Calculated properties

r²SCAN gives the (11-20) surface of CaCd2P2 [P-3m1] (8.6 Å film) an E_surf of 0.84 J m-2.
MACE-MPA-0 (machine-learned potential) predicts that the (010) surface of M-type LuTaO4 [C2/c] (10.9 Å film) has an E_surf of 1.26 J m-2.
PET-MAD-S 1.6 (machine-learned potential) predicts that a (010)-oriented surface of monoclinic Ge5S2Te3 [Cm] (8.0-Å-thick slab) has an E_surf of 0.26 J m-2.
MACE-MPA-0 (machine-learned potential) gives a (100)-oriented surface of orthorhombic PdPtSi2 [Pmn21] (5.4-Å-thick slab) an E_surf of 1.39 J m-2.
r²SCAN gives a (111)-oriented surface of cubic NiCu2 [Fm-3m] (19.0-Å-thick slab) (remark: doubtful: it includes the strain energy of another functional's geometry) an E_surf of 1.18 J m-2.
SevenNet-l3i5 (machine-learned potential) predicts that a (11-20)-oriented surface of rhombohedral FeNi [R-3m] (8.8-Å-thick slab) has an E_surf of 1.78 J m-2.
GGA-PBEsol gives a (11-20)-oriented surface of trigonal CdZnO2 [P3m1] (8.4-Å-thick slab) an E_surf of 0.74 J m-2.
SCAN predicts that a (010)-oriented surface of orthorhombic silver indium disulfide (8.2-Å-thick slab) (remark: doubtful: it includes the strain energy of another functional's geometry) has an E_surf of 0.42 J m-2.
GGA-PBE gives a (010)-oriented surface of monoclinic RbBSe3 [P21/c] (18.4-Å-thick slab) (remark: doubtful: it includes the strain energy of another functional's geometry) an E_surf of 0.07 J m-2.
r2SCAN+D3(BJ) gives a (010)-oriented surface of orthorhombic calcium zirconium sulfide [Pnma] (7.4-Å-thick slab) (remark: doubtful: it includes the strain energy of another functional's geometry) an E_surf of 0.90 J m-2.
GGA-PBE predicts that the (100) surface of PtNi2 [Immm] (6.7 Å film) has an E_surf of 2.03 J m-2.
r²SCAN gives the (10-10) surface of ScRuGe [P-62m] (17.8 Å film) (remark: doubtful: it includes the strain energy of another functional's geometry) an E_surf of 2.06 J m-2.
GGA-PBEsol predicts that a (11-20)-oriented surface of trigonal PbSi5 [P3m1] (6.0-Å-thick slab) has an E_surf of 0.93 J m-2.
GGA-PBE gives a (110)-oriented surface of aluminium antimonide (17.6-Å-thick slab) an E_surf of 0.55 J m-2.
PET-OMat-S (machine-learned potential) predicts that the (100) surface of Zr2Co2In [P4/mbm] (7.1 Å film) has an E_surf of 1.55 J m-2.
PET-MAD-S 1.6 (machine-learned potential) gives a (010)-oriented surface of orthorhombic Pd2SiGe [Pmc21] (18.5-Å-thick slab) an E_surf of 1.53 J m-2.
PBE+D3 gives a (11-20)-oriented surface of tr6-calcium disilicide (7.8-Å-thick slab) (remark: doubtful: it includes the strain energy of another functional's geometry) an E_surf of 1.11 J m-2.
GGA-PBE predicts that a (010)-oriented surface of orthorhombic AlMo [Cmmm] (8.7-Å-thick slab) has an E_surf of 1.91 J m-2.
PET-OMat-S (machine-learned potential) predicts that the (11-20) surface of CdHgSeTe [P3m1] (6.6 Å film) has an E_surf of 0.13 J m-2.
GGA-PBEsol predicts that a (110)-oriented surface of copper (6.3-Å-thick slab) has an E_surf of 1.87 J m-2. Measurements on Cu (Fm-3m) find a mean surface energy of 1.7 J/m² (approximate, solid-vapour).
GGA-PBEsol predicts that a (001)-oriented surface of orthorhombic platinum monosilicide (9.0-Å-thick slab) (remark: doubtful: it includes the strain energy of another functional's geometry) has an E_surf of 1.88 J m-2.
GGA-PBE predicts that a (001)-oriented surface of B20 nickel monosilicide (8.9-Å-thick slab) (remark: doubtful: it includes the strain energy of another functional's geometry) has an E_surf of 0.74 J m-2.
GGA-PBEsol predicts that a (10-10)-oriented surface of indium mononitride (6.1-Å-thick slab) has an E_surf of 1.27 J m-2.
RPBE predicts that the (0001) surface of NbCo3 [P63/mmc] (8.3 Å film) (remark: doubtful: it includes the strain energy of another functional's geometry) has an E_surf of 2.44 J m-2.
GGA-PBEsol gives a (110)-oriented surface of cubic AuPdZn2 [Fm-3m] (8.8-Å-thick slab) (remark: doubtful: it includes the strain energy of another functional's geometry) an E_surf of 1.20 J m-2.
WC predicts that a (010)-oriented surface of monoclinic HfZrSi2 [P21/m] (5.7-Å-thick slab) (remark: doubtful: it includes the strain energy of another functional's geometry) has an E_surf of 2.08 J m-2.
EAM (force field) predicts that a (100)-oriented surface of monoclinic FeCo2Pd2 [C2/m] (10.9-Å-thick slab) has an E_surf of 1.97 J m-2.
r2SCAN+D3(BJ)-ATM predicts that a (001)-oriented surface of monoclinic aluminum orthotantalate [C2/m] (12.3-Å-thick slab) has an E_surf of 1.06 J m-2.
r²SCAN gives a (100)-oriented surface of tetragonal Y2ScInN4 [I-4m2] (12.0-Å-thick slab) an E_surf of 1.06 J m-2.
PET-OMAD-S (machine-learned potential) predicts that a (010)-oriented surface of orthorhombic WMo2 [Cmmm] (13.2-Å-thick slab) has an E_surf of 3.25 J m-2.
GGA-PBE predicts that a (110)-oriented surface of chalcopyrite silver aluminium diselenide [I-42d] (10.7-Å-thick slab) has an E_surf of 0.31 J m-2.
PET-MAD-S 1.6 (machine-learned potential) gives a (0001)-oriented surface of hcp metallic silver (7.2-Å-thick slab) an E_surf of 0.91 J m-2. Experimentally, Ag (Fm-3m) has a mean surface energy of 1.14 J/m².